Computed values

* LiAuSn (space group P6₃/mmc, hexagonal), geometry optimized at the r²SCAN level: GGA-PBEsol Fermi velocity averaged over the Fermi surface 10.9 ×10⁵ m/s
* Heusler Au₂ZrIn (space group Fm3̄m, cubic), geometry optimized at the r²SCAN level: LAK Fermi velocity averaged over the Fermi surface 8.44 ×10⁵ m/s
* LaMgCu₂ (space group P6₃/mmc, hexagonal), geometry optimized at the r²SCAN level: r²SCAN Fermi velocity averaged over the Fermi surface 5.02 ×10⁵ m/s
* rutile NbO₂ (space group P4₂/mnm, tetragonal), geometry optimized at the r²SCAN level: GGA-PBEsol (remark: the lattice has imaginary phonons at 295 K in one or more functionals) Fermi velocity averaged over the Fermi surface 4.78 ×10⁵ m/s
* YPd₂Ge (space group Pnma, orthorhombic), r2SCAN-relaxed structure, c < b < a: r²SCAN + SOC Fermi velocity averaged over the Fermi surface 3.57 ×10⁵ m/s
* FeSi-type ZrSb, geometry optimized at the r²SCAN level: GGA-PBEsol Fermi velocity averaged over the Fermi surface 5.26 ×10⁵ m/s
* Ni₂Ga₃ (space group P3̄m1, trigonal), geometry optimized at the r²SCAN level: GGA-PBEsol Fermi velocity averaged over the Fermi surface 7.88 ×10⁵ m/s
* HfPtAl (space group P6̄2m, hexagonal), geometry optimized at the r²SCAN level: GGA-PBEsol Fermi velocity averaged over the Fermi surface 3.57 ×10⁵ m/s
* Li2LaTa2O7 (space group I4/mmm), r2SCAN structure: GGA-PBEsol Fermi velocity averaged over the Fermi surface 5.05 ×10⁵ m/s
* Sc₃P₂ (space group Pnma, orthorhombic), r2SCAN-relaxed structure, b < a < c: HSE Fermi velocity averaged over the Fermi surface 3.12 ×10⁵ m/s
* B2 YAu (space group Pm-3m), r2SCAN structure: HSE Fermi velocity averaged over the Fermi surface 8.65 ×10⁵ m/s
* YZn₅ (space group P6/mmm, hexagonal), geometry optimized at the r²SCAN level: r²SCAN Fermi velocity averaged over the Fermi surface 8.22 ×10⁵ m/s
* KAu₄In₂ (space group I4/mcm, tetragonal), geometry optimized at the r²SCAN level: HSE Fermi velocity averaged over the Fermi surface 10.9 ×10⁵ m/s
* LaIn₃ (space group Pm3̄m, cubic), geometry optimized at the r²SCAN level: GGA-PBEsol Fermi velocity averaged over the Fermi surface 8.03 ×10⁵ m/s
* Nb₃S₄ (space group P6₃/m, hexagonal), geometry optimized at the r²SCAN level: r²SCAN + SOC Fermi velocity averaged over the Fermi surface 2.54 ×10⁵ m/s
* Hf₂Be₁₇ (space group R3̄m, rhombohedral), geometry optimized at the r²SCAN level: r²SCAN Fermi velocity averaged over the Fermi surface 6.73 ×10⁵ m/s